DFT results

Be interface diffusion at the Rh(111) ∥ α-Al₂O₃(0001) CSL interface (Al-terminated), 3:1 surface unit cells, twist angle 30°, in-plane strain in Al₂O₃ of -2.2% and -2.2% | DFT (r2SCAN) (remark: this method missed its lab check; an idealized interface; the cell's two interfaces act on each other across the thin layer) | energy of the substitutional Be above the most stable state of Be there 1.30 eV | energy of the Be interstitial or interstitialcy above the most stable state of Be there 0.00 eV